First-principles data

When HF2⁻-induced splitting of Si(OH)2F-OSi(OH)3 (SiO2 model cluster) at its Si–O bond under aqueous conditions (no further explicit waters, etchant at 1 mol/L, associative path) is calculated with ωB97M-V/C-PCM//B3LYP-D4 (remark: this method missed its lab check; with so few waters the barrier may be far off), the Gibbs energy barrier at 25 °C (largest rise from the reactants or any minimum reached first) is 37.4 kJ/mol and the log10 of the Eyring rate per bond in s⁻¹ (25 °C, 1 mol/L of etchant) is 6.2.